First-principles data

LiZn2ScS4 (P3m1)
functional: DFT-r2SCAN
shear modulus: 24 GPa
Young's modulus: 64 GPa

Sc3HfIrPt3BiSb3 (R3m)
functional: DFT-r2SCAN
net magnetic moment: 0.00 μB per atom

ScZnGe2 (P4/nmm), spin polarization neglected
functional: DFT-r2SCAN
volume: 17.2 Å³ per atom

Ge2MoO7 (P21)
functional: r2SCAN+rVV10
density: 4.53 g/cm³
energy above competing phases: 168 meV/atom
cohesive energy: 5.22 eV/atom

MnPd4Ag (P4/mmm)
functional: DFT-r2SCAN
volume: 15.2 Å³ per atom

VSiO3 (R-3)
functional: r2SCAN+U
largest atomic moment: 2.13 μB
magnetisation: 0.00 T
lead of parallel spins over the best other order: -340 meV per magnetic atom

SrBiCoSbO6 (Pc)
functional: r2SCAN+U
largest atomic moment: 2.62 μB
magnetisation: 0.00 T
lead of parallel spins over the best other order: -9 meV per magnetic atom

potassium hexafluorosilicate (Fm-3m)
functional: r2SCAN+rVV10
shear modulus: 13 GPa
Young's modulus: 35 GPa

BiSnF5 (Pmn21)
functional: r2SCAN+rVV10
volume: 14.8 Å³ per atom

CuZnO2 (C2/m)
functional: r2SCAN+U
gain of a spin spiral over the lowest collinear order: 0.9 meV per magnetic atom
twist of the spin spiral: 277 ° per nm
period of the spin spiral: 13 Å
angle from collinear of the spiral's nearest spins that turn: 79 °

NiScF7 (Imma)
functional: DFT-r2SCAN
net magnetic moment: 0.00 μB per atom

AgTiNbO5 (Pnma)
functional: DFT-r2SCAN
calculated least direct gap: 1.92 eV

TiCrMnC (P4/nmm), j: 0.9, double counting: fixed, bands: r2scan, kelvin: 600
functional: r2SCAN+DMFT at 600 K with J = 0.9 eV and a fixed double counting, paramagnetic
paramagnet's gap by DMFT: 0.0 eV
paramagnet's largest lasting local moment along one axis by DMFT: 1.67 μB
largest instantaneous local moment along one axis by DMFT: 2.66 μB

MnOs2O6 (Pbcn)
functional: r2SCAN+U
shear modulus: 84 GPa
Young's modulus: 214 GPa

Cr2O2(BO3) (C2/c)
functional: r2SCAN+U
bulk modulus: 221 GPa

Nd2Fe2O3Se2 (I4/mmm)
functional: DFT-r2SCAN
formation energy: -2.21 eV per atom

SrSiN2 (I-42d)
functional: DFT-r2SCAN
formation energy: -1.33 eV per atom

HfMoO4 (P21/c)
functional: r2SCAN+U
net magnetic moment: 0.00 μB per atom

RbCuCoO2 (Fmmm)
functional: r2SCAN+U
formation energy: -1.09 eV per atom

Ba2ZnZrS5 (Cmc21)
functional: DFT-r2SCAN
density: 4.33 g/cm³
energy above competing phases: 25 meV/atom
cohesive energy: 4.82 eV/atom

LaV3O6 (C2/m)
functional: r2SCAN+U
density: 5.43 g/cm³
energy above competing phases: 151 meV/atom

CrMoN2 (R3m)
functional: DFT-r2SCAN
density: 7.65 g/cm³
energy above competing phases: 77 meV/atom
cohesive energy: 5.30 eV/atom
states at Fermi level: 0.24 per eV per atom

Ni2V2O7 (C2/c)
functional: DFT-HSE06
calculated band gap: 3.83 eV

YCo3Si (P4/nmm)
functional: DFT-r2SCAN
density: 6.55 g/cm³
energy above competing phases: 15 meV/atom
cohesive energy: 5.01 eV/atom
states at Fermi level: 0.69 per eV per atom

eta-manganese(II) nitride
functional: PBEsol+DMFT at 600 K
magnetic ions' share of the states at the poorer edge of the gap by DMFT, taken as 0 if there is no gap or a wide band sets it: 0.00 %
mean lasting moment of the Mn atoms by DMFT: 4.20 μB

CoBe3O(203) (P-4m2), spin polarization neglected
functional: DFT-PBEsol
remark: perhaps lowered by a distortion
surface energy: 2.39 J/m²

ScTi2N (Cmmm), (021) surface
functional: DFT-r2SCAN
work function: 3.19 eV

Ag2MgO2 (P41212)
functional: PET-MAD, harmonic, on a structure that the potential relaxed and DFT didn't
lowest optical phonon at Γ (negative if imaginary) by a learned potential: 50 cm⁻¹
highest phonon at Γ without the LO shift by a learned potential: 576 cm⁻¹
lowest phonon among the waves that double the cell (negative if imaginary) by a learned potential: 47 cm⁻¹
most imaginary phonon (negative, or 0 if there is none) by a learned potential: 0 cm⁻¹
top of the phonon spectrum by a learned potential: 587 cm⁻¹
mean phonon frequency by a learned potential: 275 cm⁻¹

Ba2Fe3O7 (R3m)
functional: DFT-HSE06
volume: 18.8 Å³ per atom

Sn2MoO7 (P-1)
functional: r2SCAN+rVV10
net magnetic moment: 0.00 μB per atom

Pb3ZrO5 (Pmma)
functional: r2SCAN+rVV10
density: 8.53 g/cm³
energy above competing phases: 56 meV/atom
cohesive energy: 5.34 eV/atom

LaNi (P63/mmc)
functional: DFT-r2SCAN
formation energy: -0.24 eV per atom
experiment: LaNi (Cmcm): formation enthalpy -49.6 kJ/mol, or -0.257 eV/atom (298 K, high temperature calorimetry)